{"formula": "amorphous InGaZnO4 (cooled at 270 K/ps)", "case": "Zn atom (bonded to 4 O at 1.93 to 2.01 Å), defect-free, quenched sample 8", "xc": "r2SCAN with semicore states", "remark": "such values missed their lab check; a learned potential made the glass", "⁶⁷Zn C_Q [MHz]": 25.1}